DFT results

DFT-HSE06 predicts that cubic Laves phase LaAl₂ [Fd3̄m, cubic] has a N(E) within ~0.4 eV of EF of 0.470 states/eV per atom.
DFT-PBEsol gives Br substituting for N in RuN2 [Pnnm] (1 in 16) a N(E) within ~0.4 eV of EF of 0.451 states/eV per atom.
r2SCAN+SOC gives Ta substituting for Nb in Nb2V3Rh [P63/mmc] (1 in 12) a N(E) within ~0.4 eV of EF of 0.980 states/eV per atom.
HISS predicts that Si substituting for C (next to 3 Ta and 3 V) in TaVCrC2 [R3m] (1 in 14) has a N(E) within ~0.4 eV of EF of 0.343 states/eV per atom.
DFT-PBEsol predicts that the Zr-Al-Sn compound Zr₅AlSn₂ [C2/c, monoclinic] has a N(E) within ~0.4 eV of EF of 0.971 states/eV per atom.
DFT (LDA) gives La2Ir4ZnGe3 [P-4m2] a N(E) within ~0.4 eV of EF of 0.551 states/eV per atom.
DFT-PBEsol predicts that the point defect Pt(Fe) in Cr-Mn-Fe compound Cr₆MnFe [P4/mmm, tetragonal] (1 in 4) (remark: doubtful) has a N(E) within ~0.4 eV of EF of 1.160 states/eV per atom, a spin polarisation in the vicinity of the Fermi level of 23.32 %, a M_tot per cell of 9.16 μB and a maximum local spin moment of 1.337 μB.
DFT (LDA) gives Y4CNO2 [I4/mmm] a N(E) within ~0.4 eV of EF of 0.206 states/eV per atom.
r2SCAN+rVV10 predicts that the point defect W(Sc) in Y-Sc-Pt compound YSc₂Pt₉ [P4/mmm, tetragonal] (1 in 4) has a N(E) within ~0.4 eV of EF of 0.469 states/eV per atom.
DFT-HSE06 predicts that the point defect Co(Ni) in nickel silicide (NiSi) [Pmmn, orthorhombic] (1 in 16) has a N(E) within ~0.4 eV of EF of 0.181 states/eV per atom.
DFT-PBEsol gives CuZnRhO4 [Imma] a N(E) within ~0.4 eV of EF of 0.608 states/eV per atom.
r2SCAN+rVV10 predicts that the point defect Mn(Cu) in Ca-Y-Cu compound Ca₂YCu₂ [P4/mbm, tetragonal] (1 in 12) has a N(E) within ~0.4 eV of EF of 0.711 states/eV per atom, a spin polarisation in the vicinity of the Fermi level of -4.44 % and a maximum local spin moment of 4.090 μB.
HLE17 gives the Y-Au-Ga compound Y₃Au₂Ga [P4/mmm, tetragonal] a N(E) within ~0.4 eV of EF of 0.832 states/eV per atom.
r2SCAN+rVV10 predicts that Ca substituting for Sr in Sr3Ni4Sb4 [I-42m] (1 in 9) has a N(E) within ~0.4 eV of EF of 0.611 states/eV per atom.
vdW-DF gives silver tin antimonide (AgSn₄Sb₅) [I4/mmm, tetragonal] a N(E) within ~0.4 eV of EF of 0.509 states/eV per atom.
DFT-HSE06 predicts that the point defect Zr(Mn) in manganese boride (MnB) [Cmcm, orthorhombic] (1 in 12) has a N(E) within ~0.4 eV of EF of 0.316 states/eV per atom, a spin polarisation in the vicinity of the Fermi level of -17.95 %, a M_tot per cell of 35.24 μB and a maximum local spin moment of 3.517 μB.
r2SCAN-L predicts that the Sc-Pd-Zn-Al compound Sc₄PdZnAl₂ [R3̄m, rhombohedral] has a N(E) within ~0.4 eV of EF of 0.658 states/eV per atom.
r2SCAN+SOC predicts that Nb₂CSe₂ [P3̄m1, trigonal] has a N(E) within ~0.4 eV of EF of 0.249 states/eV per atom.
DFT-PBEsol gives Ti7WC6N2 [Pm] a N(E) within ~0.4 eV of EF of 0.308 states/eV per atom.
HSE12s predicts that barium iridium oxide (BaIrO₅) [P1̄, triclinic] has a N(E) within ~0.4 eV of EF of 0.231 states/eV per atom.
DFT-PBEsol predicts that the point defect V(Au) (q = 0) in Au-Ag-Ga compound AuAg₄Ga [Amm2, orthorhombic] (36-atom cell) has a N(E) within ~0.4 eV of EF of 0.276 states/eV per atom.
DFT-PBEsol predicts that the La-Pd-Cu-Al compound La₂PdCu₃Al₄ [C222, orthorhombic] has a N(E) within ~0.4 eV of EF of 0.670 states/eV per atom.
SG4 predicts that Re substituting for W (site 1 of 3) in Ta3W3Mo [Cm] (1 in 12) has a N(E) within ~0.4 eV of EF of 0.603 states/eV per atom.
OFR2 predicts that Sc substituting for Nb in L12 NbRu3 [Pm-3m] (1 in 8) has a N(E) within ~0.4 eV of EF of 1.168 states/eV per atom.
DFT-HSE06 gives a neutral Si vacancy in Y6Si2PTe3 [C2/m] (36-atom cell) a N(E) within ~0.4 eV of EF of 0.274 states/eV per atom.
DFT-HSE06 gives the point defect K(Nb) in A15 Nb₃Ge [Pm3̄n, cubic] (1 in 24) a N(E) within ~0.4 eV of EF of 0.656 states/eV per atom.
DFT-PBEsol predicts that the point defect V(In) (q = 0) (site 3 of 3) in gold indium antimonide (Au₇In₆Sb₂) [P3̄m1, trigonal] (45-atom cell) has a N(E) within ~0.4 eV of EF of 0.382 states/eV per atom.
SCAN gives the Hf-Ti-Cr compound HfTiCr₄ [F4̄3m, cubic] a N(E) within ~0.4 eV of EF of 0.672 states/eV per atom.
HSE03 predicts that Sc₇As₂Te₂ [Imm2, orthorhombic] (remark: doubtful: the average over energy may be far from the value at the Fermi level itself, and can even change the other way) has a N(E) within ~0.4 eV of EF of 0.662 states/eV per atom.
DFT-r2SCAN predicts that the point defect Caᵢ (q = 0) in Ca-Zn-Al compound Ca₂Zn₇Al [P4̄m2, tetragonal] (30-atom cell) has a N(E) within ~0.4 eV of EF of 0.391 states/eV per atom.
DFT-r2SCAN gives ScMnPb [P-62m] a N(E) within ~0.4 eV of EF of 0.837 states/eV per atom, a spin polarisation in the vicinity of the Fermi level of -44.76 % and a maximum local spin moment of 3.361 μB.
DFT (LDA) gives the point defect V(Ta) (q = 0) (14-fold site) in Ta-Cu compound Ta₃Cu₂ [I4/mmm, tetragonal] (25-atom cell) a N(E) within ~0.4 eV of EF of 0.613 states/eV per atom.